Simulation summary

| crystal | space group | case | measured | method | remark | result |
|---|---|---|---|---|---|---|
| NiGeO3 | R-3 | - | - | r2SCAN+U | - | atomic volume 10 Å^3/atom |
| SrCoO(AsO$_{4}$) | C2/c | - | - | r2SCAN+U | - | calculated density 4.94 g/cm3; decomposition energy (negative if stable) 16 meV/atom |
| FeAuF$_{5}$ | C2/c | - | - | r2SCAN+rVV10 | - | E$_{f}$ -1.9 eV/atom |
| Mg$_{5}$VO$_{6}$ | C2/m | - | - | r2SCAN+U | - | calculated density 3.93 g/cm3; decomposition energy (negative if stable) 10 meV/atom |
| B2 ruthenium monosilicide | - | - | density 8.5 g/cm³ (β, B2) | DFT-r2SCAN | - | calculated density 8.67 g/cm3; decomposition energy (negative if stable) 13 meV/atom; cohesive energy 6.12 eV/atom; electronic DOS g(E$_{F}$) 0.12 per eV per atom |
| GeSiSe$_{4}$ | P-1 | - | - | r2SCAN+rVV10 | - | atomic volume 27 Å^3/atom |
| HfZn | Pm-3m | - | - | DFT-r2SCAN | - | bulk modulus B 126 GPa |
| hexagonal Ba₂CrRuO₆ | P6̄m2 | - | - | DFT-r2SCAN | - | maximum local moment m$_{max}$ 2.07 μB; magnetization 0.00 T; energy by which FM order is favored over the best competing order -299 meV per magnetic atom |
| Pb3Se4 | C2 | - | - | r2SCAN+rVV10 | - | calculated density 7.74 g/cm3; decomposition energy (negative if stable) 8 meV/atom; cohesive energy 3.44 eV/atom |
| Sn4Si | P-1 | - | - | DFT-r2SCAN | - | magnetization M 0.0 μB per atom |
| La$_{2}$IrGe$_{2}$ | I4$_{1}$/amd | - | - | DFT-r2SCAN | - | E$_{f}$ -0.9 eV/atom |
| TlRuO$_{3}$ | R-3 | - | - | DFT-HSE06 | - | magnetization M 0.0 μB per atom |
| Au$_{2}$TaF$_{3}$ | R-3m | - | - | DFT-r2SCAN | - | E$_{f}$ -1.7 eV/atom |
| Ti2VCoZnSi | P21/m | - | - | DFT-r2SCAN | - | calculated density 6.01 g/cm3; decomposition energy (negative if stable) 181 meV/atom; cohesive energy 4.50 eV/atom; electronic DOS g(E$_{F}$) 0.68 per eV per atom |
| Ag3PdGaO4 | P-1 | - | - | DFT-r2SCAN | - | calculated density 7.96 g/cm3; decomposition energy (negative if stable) 7 meV/atom; cohesive energy 3.81 eV/atom; electronic DOS g(E$_{F}$) 0.11 per eV per atom |
| ScVRh$_{2}$ | Fm-3m | - | - | DFT-r2SCAN | - | G-modulus 47 GPa; Young's modulus 130 GPa |
| Ca2SnS4 | I-42d | - | Ca2SnS4 (orthorhombic): band gap 2.32 eV | DD-r2SCANH with spin-orbit coupling | - | computed band gap E$_{g}$ 3.8 eV |
| CrB2 | P63/mmc | - | CrB2 (P6/mmm): formation enthalpy -130 kJ/mol, or -0.449 eV/atom (298 K) | DFT-r2SCAN | - | E$_{f}$ -0.2 eV/atom |
| Mg10Mn9FeGe10O40 | R-3m | - | - | r2SCAN+U | - | bulk modulus B 175 GPa |
| Li$_{3}$Mn$_{4}$CuP$_{4}$ | P-42m | transition: Néel | - | r2SCAN fit to orders | - | paramagnetic Curie temperature θ$_{p}$ by total-energy mapping of magnetic orders -2551 K |
| SrCa$_{2}$BiN$_{3}$ | C2/m | - | - | DFT-r2SCAN | - | magnetization M 0.0 μB per atom |
| Li$_{4}$AgNiO$_{3}$ | P4/mmm | - | - | DFT-r2SCAN | - | calculated density 4.33 g/cm3; decomposition energy (negative if stable) 177 meV/atom; cohesive energy 3.90 eV/atom; electronic DOS g(E$_{F}$) 0.17 per eV per atom |
| Th$_{4}$Zr$_{3}$MoSb$_{4}$ | C2/m | - | - | DFT-r2SCAN | - | atomic volume 26 Å^3/atom |
| BaPbZr$_{2}$O$_{6}$ | Imm2 | - | - | DFT-HSE06 | - | computed band gap E$_{g}$ 4.8 eV |
| Mn$_{2}$IrPt | P4/mmm | - | - | DFT-r2SCAN | - | bulk modulus B 193 GPa |
| BeCr$_{2}$N$_{3}$ | Cmc2$_{1}$ | - | - | DFT-PBEsol | - | atomic volume 9 Å^3/atom |
| K$_{2}$AsSe$_{3}$ | C2/m | (001) surface plane | - | r2SCAN+rVV10 | perhaps lowered by a distortion | surface energy γ 0.3 J/m^2 |
| SrCo$_{2}$GeO$_{6}$ | R-3 | - | - | r2SCAN+U | - | calculated density 5.09 g/cm3; decomposition energy (negative if stable) -15 meV/atom |
| ThMn$_{2}$Ge$_{2}$ | I4/mmm | - | - | DFT-r2SCAN | - | magnetization M 0.0 μB per atom |
| SrPtSe$_{2}$ | Cmcm | - | - | DFT-r2SCAN | - | atomic volume 26 Å^3/atom |
| Ba$_{2}$NiTaO$_{6}$ | Fm-3m | - | - | DFT-r2SCAN | - | calculated density 7.82 g/cm3; cohesive energy 6.09 eV/atom |
| AuGeNbO$_{5}$ | P2$_{1}$ | - | - | DFT-r2SCAN | - | atomic volume 12 Å^3/atom |